Calculated properties

According to DFT (PBEsol), Na2TaNbO6 (#225) (+2% axial strain along [110] at fixed cross-section) (remark: doubtful) has a hole mass (harmonic mean over directions) of 1.627 m_e.

According to DFT (PBE), PdPtNi2 (R-3m) has a density of 12.92 g/cm³, a mean distance to the nearest neighbour of 2.632 Å, a lattice constant a of 2.706 Å, a lattice constant c of 25.46 Å and a mean distance from the Pd site to its 12 nearest neighbours of 2.668 Å.